[HSE06] Na3Mn2ScSe6 [No. 12]: calculated gap of one spin = 2.60 eV